* a free-standing (001) film of 6 cation layers cut from monoclinic (P21/c) Hf0.5Zr0.5O2, Hf and Zr in alternate planes, 2×1 cell, bare, doped with 2 Lu for Hf and 1 O vacancy per 53 Å² cell, dopants in the outermost cation layer at the face with the lower vacuum level before doping: r²SCAN+rVV10 (remark: not checked against measurements) mean doping-induced bond-vector change in cation layer 1 from the face with the higher pre-doping vacuum level 0.02 angstrom, mean doping-induced bond-vector change in cation layer 2 from the face with the higher pre-doping vacuum level 0.02 angstrom, mean doping-induced bond-vector change in cation layer 3 from the face with the higher pre-doping vacuum level 0.04 angstrom, mean doping-induced bond-vector change in cation layer 4 from the face with the higher pre-doping vacuum level 0.08 angstrom, mean doping-induced bond-vector change in cation layer 5 from the face with the higher pre-doping vacuum level 0.17 angstrom, mean doping-induced bond-vector change in cation layer 6 from the face with the higher pre-doping vacuum level 0.65 angstrom